DFT results

With ωB97M-V/C-PCM//B3LYP-D4, we obtain for F⁻-induced Si–O bond scission in the SiO2 model cluster Si(OH)3-OSiH3 in water (microsolvated by 3 extra waters, 1 mol/L etchant, associative route) (remark: this method missed its lab check; the change with temperature is unreliable) a common logarithm of the transition-state theory (TST) rate per bond per second in 1 molar etchant at 80 °C of 3.3.
With ωB97M-V/C-PCM//B3LYP-D4, we obtain for the aqueous cleavage of the Si-Si bond of SiH2(OH)-SiF3 (a cluster model of silicon) by water (3 further explicit waters, in pure water, associative path) (remark: this method missed its lab check; the change with temperature is unreliable) a log10 of the per-bond transition state theory rate in s⁻¹ at 80 °C in pure H2O of 3.0 and a log10 of the per-bond transition state theory rate in s⁻¹ at 160 °C in pure H2O of 3.4.
With r²SCAN-D4/SMD//B3LYP-D4, we obtain for NH3-mediated Hf–O bond hydrolysis in Hf(OH)3–OHf(OH)3 (HfO2 cluster model) in water (microsolvated by 3 additional H2O, c(etchant) = 1 mol/L, bond hydrolysis) (remark: this method missed its lab check; the change with temperature is unreliable; the metal has fewer neighbors than in many solids, so may react far more easily than its film; the metal may hold too few waters; ωB97M-V's barriers on metals are below measured ones; forms with a further bridge, which can be much lower, were left out) a common logarithm of the transition-state theory (TST) rate per bond per second in 1 molar etchant at 80 °C of 4.9.
Calculations on Si-O bond breaking by HF(aq) in SiO2 modeled as a Si(OSiH3)(OH)2-OSiH3 cluster (microsolvated by 3 extra waters, 1 mol/L etchant, associative route) with PBE0-D3(BJ)/SMD//B3LYP-D4 (remark: this method missed its lab check; the change with temperature is unreliable) yield a common logarithm of the transition-state theory (TST) rate per bond per second in 1 molar etchant at 80 °C of 2.7.
Calculations on Si-N cleavage by F⁻(aq) + NH4⁺(aq) in Si(OH)3-N(SiH3)2 (SiN cluster model) (microsolvated by 3 additional H2O, c(preassociated etchant) = 1 mol/L, associative path) with LC-ωPBE-D3(BJ)/SMD//B3LYP-D4 (remark: this method missed its lab check; the change with temperature is unreliable; ωB97M-V's Si-N barriers are far below those from measured etch rates) yield a log10 of the Eyring rate constant per bond (s⁻¹) at 80 °C and 1 M preassociated etchant of 2.2.
With PBE0-D3(BJ)/SMD//B3LYP-D4, we obtain for silicon–carbon bond cleavage by HF under aqueous conditions for SiC or SiCO modeled as the cluster Si(OH)3-CH2SiH3 (no further explicit waters, etchant at 1 mol/L, associative path) (remark: this method missed its lab check; the change with temperature is unreliable) a common logarithm of the transition-state theory (TST) rate per bond per second in 1 molar etchant at 80 °C of -10.6.
With ωB97M-V/C-PCM//B3LYP-D4, we obtain for aqueous Ga-Sb scission with OH⁻ as the etching species (GaCl2(H2O)-SbH2 cluster for GaSb) (microsolvated by 3 additional H2O, c(etchant) = 1 mol/L, bond hydrolysis) (remark: this method missed its lab check; the change with temperature is unreliable; the metal has fewer neighbors than in many solids, so may react far more easily than its film; the metal may hold too few waters; ωB97M-V's barriers on metals are below measured ones) a common logarithm of the transition-state theory (TST) rate per bond per second in 1 molar etchant at 80 °C of -12.3.
With DLPNO-CCSD(T)/CBS//B3LYP-D4 plus ωB97M-V/SMD solvation, we obtain for aqueous-phase hydrolytic Si–Cl bond scission facilitated by HF in the Si(SiH3)3–Cl cluster representing a halogen-etched Si surface (microsolvated by 3 extra waters, 1 mol/L etchant, associative route) (remark: this method missed its lab check; the change with temperature is unreliable; the vibrations don't confirm a saddle) a common logarithm of the transition-state theory (TST) rate per bond per second in 1 molar etchant at 80 °C of 4.2.
With LC-ωPBE-D3(BJ)/SMD//B3LYP-D4, we obtain for the acid hydrolysis of the Si–C bond in Si(OH)3-CH2SiH3 (a cluster model of SiC or SiCO) by H3O⁺ in aqueous solution (1 further explicit water, etchant at 1 mol/L, dissociative path) (remark: this method missed its lab check; the change with temperature is unreliable; with so few waters the separated reactants lie too high, so the etchant seems too reactive) a common logarithm of the transition-state theory (TST) rate per bond per second in 1 molar etchant at 80 °C of -10.8 and a common logarithm of the transition-state theory (TST) rate per bond per second in 1 molar etchant at 160 °C of -7.9.
Calculations on the aqueous-phase reaction Ge(SiH3)2(OH)-GeH3 + H2O (Ge–Ge cleavage, SiGe cluster model) (associative reaction in pure water with 3 more waters included explicitly) with LC-ωPBE-D3(BJ)/SMD//B3LYP-D4 (remark: this method missed its lab check; the change with temperature is unreliable; ωB97M-V's barriers for Ge and SiGe are far above those from measured etch rates) yield a log10 of the per-bond transition state theory rate in s⁻¹ at 80 °C in pure H2O of -12.0 and a log10 of the per-bond transition state theory rate in s⁻¹ at 160 °C in pure H2O of -9.0.
With PBE0-D3(BJ)/SMD//B3LYP-D4, we obtain for Si-H bond oxidation by aqueous HO2⁻ (SiGe cluster model SiH(GeH3)2-H) (with 3 extra water molecules treated explicitly, 1 mol L⁻¹ etchant, oxidation via a multistep mechanism) (remark: this method missed its lab check; the change with temperature is unreliable) a common logarithm of the transition-state theory (TST) rate per bond per second in 1 molar etchant at 80 °C of 0.7.
With ωB97M-V/C-PCM//B3LYP-D4, we obtain for the aqueous cleavage of the Mo-O bond of MoO2(OH)-OMoO2OH (a cluster model of MoO3) by HF with H3O⁺ (3 further explicit waters, etchant at 1 mol/L, its parts already together, a path on which the metal first binds the new group) (remark: this method missed its lab check; the change with temperature is unreliable; rough, as its top isn't a saddle; B3LYP-D4 and ωB97M-V disagree, so the saddle may be misplaced; the metal has fewer neighbors than in many solids, so may react far more easily than its film; the metal may hold too few waters; ωB97M-V's barriers on metals are below measured ones; forms with a further bridge, which can be much lower, were left out) a log10 of the Eyring rate constant per bond (s⁻¹) at 80 °C and 1 M preassociated etchant of 2.7.
With LC-ωPBE-D3(BJ)/SMD//B3LYP-D4, we obtain for the aqueous cleavage of the Si-O bond of Si(OH)F2-OSiH3 (a cluster model of SiO2) by water (3 further explicit waters, in pure water, associative path) (remark: this method missed its lab check; the change with temperature is unreliable) a log10 of the per-bond transition state theory rate in s⁻¹ at 80 °C in pure H2O of 4.8 and a log10 of the per-bond transition state theory rate in s⁻¹ at 160 °C in pure H2O of 4.8.
With ωB97M-V/C-PCM//B3LYP-D4, we obtain for In-N bond breaking by HCl(aq) in InN modeled as an In(OH)F(H2O)-NHIn(OH)2(H2O) cluster (pathway with the new ligand coordinating to the metal first, 3 additional explicit waters, preformed etchant complex at 1 mol/L) (remark: this method missed its lab check; the change with temperature is unreliable; the metal has fewer neighbors than in many solids, so may react far more easily than its film; the metal may hold too few waters; ωB97M-V's barriers on metals are below measured ones; forms with a further bridge, which can be much lower, were left out) a log10 of the Eyring rate constant per bond (s⁻¹) at 80 °C and 1 M preassociated etchant of 1.9.
With r²SCAN-D4/SMD//B3LYP-D4, we obtain for Si-Si scission by HF(aq) (Si model cluster: Si(OH)3-SiH3) (no further explicit waters, etchant at 1 mol/L, direct path with no adduct) (remark: this method missed its lab check; the change with temperature is unreliable) a common logarithm of the transition-state theory (TST) rate per bond per second in 1 molar etchant at 80 °C of -8.8.
With LC-ωPBE-D3(BJ)/SMD//B3LYP-D4, we obtain for the aqueous cleavage of the Si-C bond of Si(CH2SiH3)(OH)2-CH2SiH3 (a cluster model of SiC or SiCO) by water (helped by H2PO4⁻) (3 further explicit waters, etchant at 1 mol/L, dissociative path) (remark: this method missed its lab check; the change with temperature is unreliable) a common logarithm of the transition-state theory (TST) rate per bond per second in 1 molar etchant at 80 °C of -11.1 and a common logarithm of the transition-state theory (TST) rate per bond per second in 1 molar etchant at 160 °C of -8.6.